Calculated properties

When Na2S (sodium sulphide) (space group P-62m) is calculated with DFT (PBE), the calculated least direct gap is 1.91 eV.